First-principles data

compound, system, functional, remark, result
α-cristobalite SiO2(101) surface with 4.9 single silanol groups per nm², "N atom (in C16H41N4Nb; bonded to H, 2 C and Nb; donating an H bond to O; N-C 1.48 to 1.50 Å, N-Nb 2.29 Å) of reacted Nb(NtBu)(NEt2)3 (turned into C16H41N4Nb (with H2 from the slab, on O)), coverage 0.61 per nm²", HSE06 ΔSCF on r2SCAN+rVV10 geometries, "its lab check passed, but had no case like this; other products may be lower", BE(N 1s) relative to E_vac of the surface prior to adsorption (single-line experimental calibration) 404.89 eV
"TiN(111) surface with a full O monolayer at bulk-continuation N sites, one in three O present as O-H", "reaction OH* + H2 → H* + H2O, 0.93 nm² cell", r2SCAN+rVV10, not checked against measurements, "reaction energy before product desorption, relative to the separated reactants 1.01 eV; reaction energy to the fully separated products, referenced to the separated reactants 1.66 eV; ΔE_des (gaseous product) 0.65 eV"
bare Pt(111), "reaction Hf(NMe2)4 → Hf(NMe2)3* + NMe2* (Hf(NMe2)4 = tetrakis(dimethylamido)hafnium) at a full inhibitor layer of trimethoxy(propyl)silane (bound by Si(nPr)(OMe)3 → SiC6H15O3* + ½ H2; 1.8 per nm²), 1.67 nm² cell", r2SCAN+rVV10, an unconfirmed saddle, Bader net atomic charge of the reacting Pt at the saddle point 0.06 e; Bader net atomic charge of the reacting Hf at the saddle point 2.48 e; Bader net atomic charge of the reacting N at the saddle point -1.09 e
gas-phase dissociation InH2(NHMe) → InH(NHMe) + H, -, r2SCAN-D4//ωB97X-D3(BJ), not checked against measurements, bond dissociation energy (BDE) at 0 K 2.94 eV